crystal  space group  system  method  result
(0 1 0)-oriented monoclinic Ag2CuSn surface  P21/m, #11  9.3 Å thick layer  PBE  surface energy σ 0.63 J m-2
trigonal Cu2GaAl2  P3m1, #156  -  PBEsol  formation energy per atom -0.14 eV per atom
monoclinic ZrSnSe4  P2/m, #10  Bi-on-Se substitution (next to 2 Sn and 1 Zr), 1 out of 16  PBE+D3(BJ)  substitution energy 1.02 eV
(0 1 0)-oriented yellow-phase CsPbI3 surface  -  4.8 Å thick layer  HSE06@PBE  theoretical VBM–CBM gap 3.87 eV
monoclinic WMo2S3Se3  Cm, #8  free-standing 2D crystal, 1-layer-thick film  PBE+D3(BJ)  avg. NN distance rNN 2.445 Å; z_max − z_min of the atomic positions 3.443 Å; lattice parameter a 3.218 Å; cell length b 16.71 Å
TaNbN2  P-6m2  -  r²SCAN  lattice parameter a 2.959 Å; unit-cell parameter c 5.604 Å
orthorhombic Ti2Cu12AlNi  Fmm2, #42  -  LDA  cell volume per atom 11.7 Å3/atom
orthorhombic Ta2NbSi6  C222, #21  -  PBEsol  density of states within about 0.2 eV of the Fermi energy 0.347 states/eV per atom